First-principles data

CrK3H6 [#225]
functional: PBEsol
remark: without LO-TO splitting
highest phonon wavenumber at q = 0 (without LO–TO splitting): 1636 1/cm